Computed values

Compound & Symmetry & Method & Electron effective mass m* [m_0] \\
\hline
PbAl$_2$Ti$_2$O$_8$ & P$\bar{3}$ & DFT-r2SCAN & 5.90 \\
Cs$_3$(NH$_3$)$_4$H$_3$ & I$\bar{4}$3d & DFT-r2SCAN & 2.80 \\
CsKCd2F6 & P4/mmm & DFT-r2SCAN & 0.45 \\
Ba$_2$La$_2$Cu$_2$Ti$_2$O$_{11}$ & P4/mmm & DFT-r2SCAN & 0.99 \\
CaNbO$_3$ & P$\bar{1}$ & DFT-r2SCAN & 3.00 \\
CsAcVS$_4$ & P2$_1$/m & r²SCAN+rVV10 & 43.00 \\
Sr$_8$Bi$_5$Cl & I$\bar{4}$ & r²SCAN+rVV10 & 0.16 \\
TiSn(PO4)2 & P21/m & r²SCAN+rVV10 & 9.20 \\